Computed values

NaYCu$_2$Sb$_2$ [No. 164] was studied in DFT (r2SCAN), where its electrons per atom (filled shells, Sb 5p) equals 4.2 and its band centre from the Fermi level (filled shells, Sb 5p) equals -2.93 eV.
NiFe(BO$_3$)$_2$ [No. 148] was studied in r²SCAN+U, where its electrons per atom (filled shells, Ni 3d) equals 8.1, its band centre from the Fermi level (filled shells, Ni 3d) equals -3.00 eV, its electrons per atom (filled shells, Fe 3d) equals 5.6, its band centre from the Fermi level (filled shells, Fe 3d) equals -6.28 eV, its electrons per atom (filled shells, B 2p) equals 1.0 and its band centre from the Fermi level (filled shells, B 2p) equals -5.17 eV.